Simulation summary

Cu3Pd3S8 in R-3m
functional: DFT-r2SCAN
minimum copper–sulfur bond distance d_min: 2.26 Å
minimum palladium–sulfur bond distance d_min: 2.40 Å

BaH2Te2O8 in P21/c, #14
functional: r²SCAN shifted to the HSE06 gap
nb(589 nm): 1.78
refractive index at 589 nm for light polarized at 39° to a: 1.81
refractive index (589 nm, 40° from c): 1.85

Mg2In3Sn2 in P-1
functional: DFT-r2SCAN
average Bader volume of Mg: 8.7 Å³
average Bader volume of In: 29.2 Å³
average Bader volume of Sn: 34.3 Å³

YScCu2Ge2 in P-3m1, #164
functional: DFT-r2SCAN
C11: 223 GPa
C12: 70.8 GPa
C13: 64.1 GPa
C33: 115 GPa
C44: 65.3 GPa
C14: 11.5 GPa

Sc4Te5Se in C2/m, #12
functional: r²SCAN+rVV10
Fermi-level DOS projected onto Sc 3d orbitals (per eV per Sc atom): 0.13
Fermi-level DOS projected onto Te 5s orbitals (per eV per Te atom): 0.002
Fermi-level DOS projected onto Te 5p orbitals (per eV per Te atom): 0.21
Fermi-level DOS projected onto Se 4p orbitals (per eV per Se atom): 0.033

MgPt6Cu in Fm-3m
functional: DFT-r2SCAN
absorptive part of the interband relative permittivity at 3 eV: 10
absorptive part of the interband relative permittivity at 5 eV: 4.4

Ba2InHfO6 in Fm-3m
functional: DFT-r2SCAN
ωp: 2.08 eV
rms Fermi velocity ⟨v_F²⟩^(1/2): 2.10 ×10⁵ m/s
ρλ: 25.3 ×10⁻¹⁶ Ω m²
degree of transport spin polarisation: -100 %

La6Fe in Pnma, #62
functional: DFT-r2SCAN
EFG Vzz (Fe): 1.51 ×10²¹ V/m²
EFG asymmetry parameter η at the Fe site: 0.88